Computed values

According to r2SCAN meta-GGA, lead iron tantalate(100) surface (I4/m, No. 87) (t_film = 8.4 Å) (remark: not the ground state) has an ionisation energy of 5.55 eV. At the HSE06+D3 level, ZrSOI2 (P-1) shows a mean nearest-neighbour (NN) separation for oxygen of 1.697 angstrom. At the r2SCAN meta-GGA level, neutral gallium on the rhodium site in GaRh₂V (P4/mmm, No. 123) (32 atoms per supercell) shows a D(E) averaged from about 0.4 eV below to about 0.4 eV above EF of 0.597 states/eV per atom. According to TM, a neutral tungsten vacancy in WNb₄C₂N₃ (P6̄m2, No. 187) (pure-element reservoirs, 40-atom supercell) (remark: doubtful: it includes the strain energy of another functional's geometry) has a formation energy of 3.35 eV. According to BEEF-vdW, half-Heusler RhTiSb(110) surface (F4̄3m, No. 216) (t_film = 10.7 Å) has a surface energy per unit area of 1.52 J/m2. At the SevenNet-0 (machine-learned potential) level, phosphorus replacing tellurium in palladium ditelluride (P3̄m1, No. 164) (1 out of 18) shows a substitutional energy of 0.45 eV. At the PET-MAD-S 1.6 (machine-learned potential) level, ScLaSe₂(112̄0) surface (R3̄m, No. 166) (t_film = 11.9 Å) shows a surface energy per unit area of 0.98 J/m2. According to DFT (PBEsol), Si substituting for Sn in Ag2Sn (C2/m) (1 in 12) has a substitutional energy of 0.71 eV. According to r2SCAN meta-GGA, Ca₂Sr₂SO₃ (Imm2, No. 44) has a formation enthalpy of -2.76 eV/atom. According to evGW0@r2SCAN, neutral selenium on the tellurium site (site 2 of 2) in Ge₇S₃Se₂Te₂ (Cm, No. 8) (42 atoms per supercell) (remark: doubtful) has a calculated maximum gap around the Fermi energy of 0.243 eV and a calculated highest occupied to lowest unoccupied eigenvalue gap of 0.243 eV. At the rVV10 level, Sb substituting for W (site 1 of 3) in W3VS7Te (P3m1) (1 in 12) shows a unit-cell parameter a of 3.302 angstrom, a c-axis length of 25.09 angstrom, a doped-site bond distance d_avg, averaged over the 6 nearest neighbours of 2.584 angstrom and a relative change in mean atomic volume of 2.046 %. According to DFT (PBEsol), manganese replacing magnesium (site 3 of 3) in AlAg₆Mg₅ (C2/m, No. 12) (1 out of 10) has a substitutional energy of 1.41 eV. At the r2SCAN meta-GGA level, UBN(100) surface (Cmcm, No. 63) (t_film = 7.1 Å) shows a workfunction of 3.30 eV. At the DFT (PBEsol) level, the (10-10) surface of Sc3IrGa5 (P-62m) (5.7 Å film) shows a workfunction of 3.76 eV. According to r2SCAN meta-GGA, the (100) surface of Cr3Rh4 (I4/mmm) (5.3 Å film) (remark: doubtful: the cells may differ in a second way, such as a distortion that only some of them made, so their differences needn't come from the stated change) has a surface energy per unit area of 2.58 J/m2. According to PBEsol+D3, CaBa₂B₂S₆(100) surface (C2/m, No. 12) (t_film = 9.9 Å) (remark: doubtful: it includes the strain energy of another functional's geometry) has a surface energy per unit area of 0.67 J/m2.